| Compound | Space group | Theory | Shear modulus [GPa] | Young's modulus [GPa] |
|---|---|---|---|---|
| lithium titanium vanadium oxide Li3Ti2V3O10 | P-1 | r²SCAN+U | 67 | 163 |
| Sr6YScB6O18 | R-3 | r²SCAN | 46 | 115 |